Simulation summary

Compound; Space group; System; Functional; Remark; Result
amorphous InGaZnO4 (cooled at 3 K/ps); -; In atom (bonded to 6 O at 2.10 to 2.59 Å), defect-free, quenched sample 1; r2SCAN with semicore states; "such values missed their lab check, which had only other elements; a learned potential made the glass"; quadrupole coupling C_Q of ¹¹⁵In -275 MHz
dissociation of adsorbed N2H4 into 2 adsorbed NH2 on Ir(111) with 3.9 preadsorbed NH per nm²; -; 1.03 nm² cell; harmonic transition-state theory on r2SCAN+rVV10//rev-vdW-DF2; "the same calculation in rev-vdW-DF2 missed its lab check on clean surfaces' barriers; the layer has a lower arrangement that the search missed; the search may have missed a lower arrangement of the layer; any barrier to entering the layer is left out"; log10 of the reaction probability per collision from the gas (300 °C, if the layer doesn't block it) 0.0
zincblende AlN with 25% La cation substitution; -; stress-free, one quasi-random Al36La12N48 cell; r2SCAN+rVV10; -; "effective coordination number of Al 3.9; mean bond length of Al 1.923 Å; effective coordination number of La 4.0; mean bond length of La 2.353 Å; effective coordination number of N 3.2; mean bond length of N 1.935 Å"
HBr on fluorinated bixbyite Y2O3(111) (3.1 bridging F/nm²); -; coverage 0.52 per nm², reacted: split into Br (on Y) and H (on O), 1 Br-H bond opened; RPBE-D3//r2SCAN+rVV10; "not checked against measurements; other products may be lower"; reactive adsorption energy from the gas (negative if exothermic) -2.52 eV
yttrium–iridium neutral-atom pair in isolation; -; lowest electronic state found, head-on collision, by centre-of-mass energy; scalar-relativistic r2SCAN; "not checked against measurements; lacks spin-orbit coupling, which matters here"; "distance of closest approach (at 1 eV) 1.684 Å; distance of closest approach (at 3 eV) 1.643 Å; distance of closest approach (at 10 eV) 1.541 Å; distance of closest approach (at 30 eV) 1.385 Å; distance of closest approach (at 100 eV) 1.164 Å"
gaseous c-C3F6O; -; name: hexafluoropropylene oxide; r2SCAN-D4//ωB97X-D3(BJ); this method's mean absolute error is over its lab check's limit; vertical ionization energy 12.10 eV
freestanding ZrO2 membrane with (101) faces and 5 cation layers, derived from the tetragonal P42/nmc polymorph; -; indexed on a 3.6 × 3.6 × 5.2 Å cell, with 5 H2O taken up on each face per 45 Å² cell; r2SCAN+rVV10; "the same calculation in HSE06 missed its lab check; some molecules are loosely bound and turn easily; sensitive to the arrangement of H; the k-mesh can miss a band edge"; "ionisation energy (from the bulk band edge, face with the higher vacuum level) 6.59 eV; ionisation energy (from the bulk band edge, face with the lower vacuum level) 5.38 eV"
4H-SiC; P63mc; Hg on Si's site, in its lowest form at each charge; hybrid DFT (HSE06); not checked against measurements; "change in formation energy at a hydrostatic volume change of -1.5% (charge -1, Fermi level at the valence band top) 250 meV; change in formation energy at a hydrostatic volume change of +1.5% (charge -1, Fermi level at the valence band top) -245 meV; change in formation energy at -2% biaxial strain in the (001) plane (charge -1, Fermi level at the valence band top) 437 meV; change in formation energy at +2% biaxial strain in the (001) plane (charge -1, Fermi level at the valence band top) -630 meV; change in formation energy at -1% strain under uniaxial stress along [100] in the most favourable orientation (charge -1, Fermi level at the valence band top) 2 meV; change in formation energy at +1% strain under uniaxial stress along [100] in the most favourable orientation (charge -1, Fermi level at the valence band top) -183 meV"
nitrogen–tellurium neutral-atom pair in isolation; -; lowest electronic state found, classical scattering by the repulsive part of the potential, by centre-of-mass energy; scalar-relativistic LDA; not checked against measurements; "momentum-transfer cross section (at 100 eV) 3.05 Å²; momentum-transfer cross section (at 300 eV) 1.76 Å²; momentum-transfer cross section (at 1000 eV) 0.852 Å²; momentum-transfer cross section (at 3000 eV) 0.378 Å²"
Ti adatom on free-standing O-doped 1H-MoSe2 monolayer (one upper-face Se replaced by O); -; -; RPBE on r2SCAN+rVV10 geometries; "not checked against measurements; assumes that the spin changes freely"; barrier to pass through the sheet from its deepest site 1.61 eV
GaN (hexagonal, P63mc) with 2.78% Te occupancy on the N site (1.2×10²¹ cm⁻³); -; periodic array of neutral dopants, at the undoped r2SCAN lattice, no spin-orbit coupling; TASK on r2SCAN geometries; the same calculation in HSE06 missed its lab check; "calculated change in the band gap (undoped host with as many electrons in jellium) -0.045 eV; rise of the absorption edge (undoped host with as many electrons in jellium) 1.480 eV; optical effective mass (undoped host with as many electrons in jellium) 0.444 m_e; unscreened plasma energy (undoped host with as many electrons in jellium) 1.95 eV"
Al8Mo3; C2/m; Cl on Al's site, the 4i Al site whose nearest neighbor is Al at 2.65 Å, cell with β = 101°; LAK + defect scattering theory; "not checked against measurements; only the initial slope, as a whole at.% may add far less; may not be converged with the cell's size"; residual resistivity in the dilute limit (averaged over directions) 6650 μΩ cm per at.%